{"formula": "bare Ru(0001) surface", "case": "reaction MoO2Cl2 → MoO2Cl2* (between the inhibitors) at a full inhibitor layer of (dimethylamino)trimethylsilane (bound by SiMe3(NMe2) → SiC5H14N* + ½ H2; 1.9 per nm²), 1.57 nm² cell, gas at 10 Pa", "xc": "transition-state theory on r2SCAN+rVV10", "remark": "not checked against measurements; a lower path may exist; from a constrained structure, not a true saddle; the inhibitors move aside, over an unknown barrier; the product can fall back, so it assumes a further step that takes 1 s; the top may be a constrained point on the way into the layer; with estimated vibrations", "log10 of the site-normalised net rate (s⁻¹) at 250 °C, parallel reactions not considered": 4.2, "log10 of the site-normalised net rate (s⁻¹) at 400 °C, parallel reactions not considered": 3.8, "log10 of the site-normalised net rate (s⁻¹) at 550 °C, parallel reactions not considered": 2.5}
{"formula": "the gas-phase ion-pair formation e⁻ + MgHEt → MgEt⁺ + H⁻ + e⁻", "xc": "B2GP-PLYP-D3(BJ)//ωB97X-D3(BJ)", "remark": "not checked against measurements", "minimum energy thermochemically required for the reaction at 0 K [eV]": 8.70}